With rev-vdW-DF2, we obtain for a bilayer of H-MoSTe (Te-Mo-S from the bottom) on H-MoSTe (S-Mo-Te from the bottom) in AbA AcA stacking (stacking order: bottom → top, anions: uppercase) (remark: not checked against measurements; sensitive to the choice of valence shells) an energy relative to AbA BaB stacking of 85.47 meV per unit cell and a spacing of the atomic planes bounding the van der Waals gap of 4.141 angstrom.